DFT results

According to DFT-r2SCAN, Li3Tb2YSe6 in C2/m has an electron effective mass m* of 0.45 m_0.
At the r2SCAN+rVV10 level, orthorhombic Sr2SnSe3 in Immm, no. 71 shows an electron effective mass m* of 0.19 m_0.
At the DFT-r2SCAN level, Ra3SiO5 in I4/mcm shows an electron effective mass m* of 0.32 m_0.
According to r2SCAN+rVV10, monoclinic KTl2BrF2 in P21/m, no. 11 has an electron effective mass m* of 0.83 m_0.
According to DFT-r2SCAN, monoclinic BaCu(SeO3)2 in P21/c, no. 14 has an electron effective mass m* of 34.00 m_0.
According to r2SCAN+rVV10, orthorhombic C12H16N6Zn in Fddd, no. 70 has an electron effective mass m* of 5.50 m_0.
According to r2SCAN+rVV10, triclinic C5H5O3N in P-1, no. 2 has an electron effective mass m* of 5.00 m_0.
According to r2SCAN+U+rVV10, monoclinic MnAl2I6Br2 in C2/m, no. 12 has an electron effective mass m* of 2.50 m_0.
According to r2SCAN+rVV10, Cs2PtTe2 in Immm has an electron effective mass m* of 0.70 m_0.
According to DFT-r2SCAN, orthorhombic YAlGeO5 in Pbam, no. 55 has an electron effective mass m* of 0.52 m_0.
According to DFT-r2SCAN, NdP3O9 in C2221 has an electron effective mass m* of 0.60 m_0.
According to DFT-r2SCAN, tetragonal Rb2KReO4 in I-4, no. 82 has an electron effective mass m* of 2.90 m_0.
At the r2SCAN+rVV10 level, Cs2Se in Fdd2 shows an electron effective mass m* of 0.33 m_0.
At the r2SCAN+rVV10 level, monoclinic Tl3Ac2NpS6 in C2/m, no. 12 shows an electron effective mass m* of 1.00 m_0.
According to DFT-r2SCAN, orthorhombic MgZrMo3O12 (zirconium magnesium molybdate) in Pna21, no. 33 has an electron effective mass m* of 2.00 m_0.
At the DFT-r2SCAN level, tetragonal K2Na4Be2O5 in P42/mnm, no. 136 shows an electron effective mass m* of 0.45 m_0.
At the DFT-r2SCAN level, orthorhombic BaYb2O4 in Pnma, no. 62 shows an electron effective mass m* of 34.00 m_0.
At the DFT-r2SCAN level, rhombohedral BaZn3V2O8(OH)2 in R-3m, no. 166 shows an electron effective mass m* of 3.60 m_0.
According to r2SCAN+rVV10, monoclinic KCaCdBr5 in C2/c, no. 15 has an electron effective mass m* of 0.44 m_0.
According to DFT-r2SCAN, rhombohedral Rb3K3ZnF8 in R-3m, no. 166 has an electron effective mass m* of 0.62 m_0.
At the r2SCAN+rVV10 level, monoclinic Rb2PuO2Cl4 in C2/m, no. 12 shows an electron effective mass m* of 19.00 m_0.
At the r2SCAN+rVV10 level, monoclinic BiMgSe2I in C2/m, no. 12 shows an electron effective mass m* of 0.37 m_0.
According to DFT-r2SCAN, monoclinic La5Os2O12 in C2/m, no. 12 has an electron effective mass m* of 9.80 m_0.
At the r2SCAN+rVV10 level, orthorhombic Pu2OSeBr2 in Pmc21, no. 26 shows an electron effective mass m* of 18.00 m_0.
According to r2SCAN+rVV10, rhombohedral CsRb2Au3Sb2 in R-3m, no. 166 has an electron effective mass m* of 0.31 m_0.
At the r2SCAN+rVV10 level, Cd(NH3)2Cl2 in C2/m shows an electron effective mass m* of 0.39 m_0.
At the r2SCAN+rVV10 level, rhombohedral Tl2InGaCl6 in R-3, no. 148 shows an electron effective mass m* of 0.53 m_0.
According to r2SCAN+U, K3Zn2FeF9 in C2/m has an electron effective mass m* of 0.50 m_0.
According to r2SCAN+U, orthorhombic Na4Mn2O5 in Fddd, no. 70 has an electron effective mass m* of 2.30 m_0.
According to r2SCAN+rVV10, tetragonal AuGaI4 in I-4, no. 82 has an electron effective mass m* of 0.66 m_0.
At the DFT-r2SCAN level, triclinic Mg2Zr5O12 in P-1, no. 2 shows an electron effective mass m* of 5.00 m_0.
According to r2SCAN+rVV10, rhombohedral Tl3In3SnBr8 in R-3m, no. 166 has an electron effective mass m* of 0.31 m_0.